formula  symmetry  functional  plasma frequency along the b axis [eV]  ħω_p,c [eV]  plasma frequency maximized over polarization directions [eV]
PdSe6Ta2  C2/m  r2SCAN+rVV10  2.56  0.79  2.56
SSe2Y  Cmcm  r2SCAN+rVV10  0.31  8.73  8.73
SScSe2  Cmcm  r2SCAN+rVV10  0.38  9.01  9.01
S6Ta2Zr  C2/m  r2SCAN+rVV10  4.73  2.84  4.73
Bi2Mg2Na  C2/m  r2SCAN+rVV10  7.00  0.50  7.00
AlBiSe2  R-3m  r2SCAN+rVV10  5.60  0.71  5.60